DFT results

With r2SCAN+rVV10, we obtain for an M-phase (P21/c) HfO2 (-111) film with 6 layers of metal ions and vacuum on both sides (bare, doped with 1 Si for Hf per 44 Å² cell, dopants in the outermost cation layer) (remark: not checked against measurements) a silicon doping energy ΔE for film + SiO2 (α-cristobalite) → doped film + HfO2 (monoclinic) of 1.028 eV per Si and a change in vacuum-level offset upon doping (face nearer the dopants minus far face) of 0.76 eV.